When La$_2$Pd$_{11}$Ga$_3$Th$_4$O$_{10}$ (Cmcm) (gap: HSE06, wavelength: 193, period: 100, width: 30, height: 150) is calculated with Meep, on r²SCAN, the ER of the wire-grid polarizer (WGP) at 193 nm is 42.8 dB and the wire-grid transmission for the passed polarisation at 193 nm is 29 %.
When HfB (R-3m) is calculated with r²SCAN, the density is 11.90 g/cc, the formation energy with respect to competing phases is 28 meV atom⁻¹, the cohesive energy of the solid is 7.05 eV/atom and the Fermi-level density of states is 0.30 per eV per atom. When HfB (cubic, Fm-3m) is measured, the density is 12.8 g/cm³.
When MgMnTi$_2$O$_6$ (R3) is calculated with r²SCAN+U, the maximum local magnetic moment is 4.14 μB, the magnetisation μ$_{0M}$ is 0.00 T and the ferromagnetic stabilization energy relative to the lowest competing magnetic order is -3 meV per magnetic atom.
We ran r²SCAN+DMFT at 600 K with a fixed double counting, paramagnetic, with an assumed rate for phonons on MnFeSi$_2$ (P2$_1$) (double counting: fixed, bands: r2scan, kelvin: 600) (remark: with mostly assumed scattering) and found that its DMFT resistivity at 600 K is 205 μΩ-cm.
We ran r²SCAN on LuHf$_3$Be$_4$Ge$_3$Si (P$\bar{6}$m2) and found that its magnetic moment is 0.00 Bohr magnetons per atom.
When Li$_3$MgGe$_5$ (Amm2) is calculated with r²SCAN, the volume is 16.8 A^3/atom.
When V$_2$O$_3$F (Pmma) is calculated with r²SCAN+U (remark: the magnetic order is undecided), the maximum local magnetic moment is 1.46 μB, the magnetisation μ$_{0M}$ is 0.56 T and the ferromagnetic stabilization energy relative to the lowest competing magnetic order is 1 meV per magnetic atom.
When Ni2MnO4 (Cmmm) is calculated with r²SCAN+U, the density is 5.50 g/cc and the formation energy with respect to competing phases is 23 meV atom⁻¹.
We ran perturbation theory (r²SCAN) on Ga4As3P (P-43m) and found that its ion-clamped dielectric constant passed to AMSET is 10.9.
When ErScNb$_2$Ru$_4$ (P4/mmm) is calculated with HSE06 (remark: 4f levels left out), the calculated band gap is 0.00 eV.
We ran r²SCAN+U on Hg$_2$Ni$_3$TeO$_8$ (R$\bar{3}$m) and found that its formation energy per atom is -1.01 eV/atom.
When K$_2$MgSb (P4/nmm) is calculated with r²SCAN (remark: the magnetic order is undecided), the magnetic moment is 0.06 Bohr magnetons per atom.